Calculated properties

Formula  Symmetry  System  Theory  Remark  Result  experimental value
TiSi3C4  P3m1, No. 156  N incorporated on the C sublattice (N_C) (site 4 of 4), site fraction 1/16  vdW-DF-cx  doubtful: it includes the strain energy of another functional's geometry  ΔE_sub -1.88 eV  -
TiSnSe4  P3m1  Sb substituting for Se (site 3 of 4), 1 in 16  DFT (LDA)  doubtful: it includes the strain energy of another functional's geometry  ΔE_sub 1.50 eV  -
GeSb2Te4  R3m, No. 160  two-dimensional (2D) nanosheet, 1-layer slab  rVV10  doubtful  IP 5.33 eV  -
4H-Ag(0001) surface  P6_3/mmc, No. 194  film 4.7 angstroms in thickness  PBE+rVV10L  -  work function φ 4.65 eV  Ag (Fm-3m): work function 4.5 eV (value at 0 K)